| formula | symmetry | case | functional | remark | calculated band gap [eV] | lab value |
|---|---|---|---|---|---|---|
| delafossite YCuO₂ | No. 166 | under biaxial strain of +2.4% in the (101̄0) plane | GW (G0W0 from PBE) | - | 3.73 | unstrained YCuO2 (phase not stated): optical gap 3.5 eV |
| cubic SiH₄ | No. 217 | at a pressure of 1 GPa | TPSSh | - | 7.79 | - |
| monoclinic Ca₂LaInS₄ | No. 10 | - | r²SCAN | doubtful: the gap is so narrow that the bands may be crossed or inverted | 0.06 | - |
| rhombohedral LaTiP₂ | No. 166 | - | HSE06 | - | 0.00 | - |
| trigonal Co₂Ga₂Se₅ | No. 164 | - | optB88-vdW | - | 0.00 | - |
| orthorhombic SrPbPI | No. 25 | - | r2SCAN+rVV10 | - | 0.28 | - |
| monoclinic TaTiW₄ | No. 12 | - | N12 | - | 0.00 | - |
| trigonal Ba₃As₂S₈ | No. 164 | - | DD-r2SCANH | - | 2.73 | - |
| tetragonal Sn₄PbSe₅ | No. 87 | uniaxial strain ε = +2.4% along [100] | HSE06 | - | 0.00 | - |
| tetragonal SrCaMg₂Cu₄ | No. 123 | uniaxial strain ε = +2% along [100] | GGA-PBEsol | - | 0.00 | - |
| monoclinic Fe₃Pd₈ | No. 12 | - | AM05 | - | 0.00 | - |
| trigonal Y₂ZrP₃ | No. 164 | - | LAK | - | 0.00 | - |
| monoclinic Zn₃CdHgSeTe₄ | No. 6 | uniaxial strain ε = +1.5% along [010] | HSEsol | - | 0.65 | - |
| Fe4CoSe8 | C2/m | - | r²SCAN | - | 0.00 | - |
| monoclinic SrMg₂Ti₂O₇ | No. 8 | Cm ordered phase, 50% dissimilar pairs | mBJ | - | 2.01 | - |
| trigonal NiPbTeO₆ | No. 149 | - | GGA-PBEsol | - | 0.34 | - |
| monoclinic C₈H₁₀Sb₂ | No. 14 | - | HSE06+D3(BJ) | - | 0.34 | - |
| orthorhombic Au₆SnBi | No. 25 | - | MS0 | - | 0.00 | - |
| Ni2CuAl3 | P3m1 | - | r2SCAN+rVV10 | - | 0.00 | - |
| monoclinic LiAs₃O₈ | No. 12 | under biaxial strain of -1.5% in the (001) plane | GW (G0W0 from HSE06) | - | 4.85 | - |
| orthorhombic HfO₂ | No. 60 | uniaxial ε_[001] = +1.5%, ε⊥ = 0 | GW (G0W0 from r2SCAN) | - | 6.62 | unstrained HfO2 (phase not stated): band gap 5.68 eV (approximate value) |
| hexagonal Sn₂N₂Se | No. 194 | - | GGA-PBEsol | - | 0.00 | - |
| YScC3N6 | Cm | - | PBE0 | - | 3.96 | - |
| orthorhombic Cl | No. 64 | uniaxial strain ε = +0.75% along [100] | QSGW | doubtful: the step to a band edge, which was taken from another method's bands, may not hold here | 7.43 | - |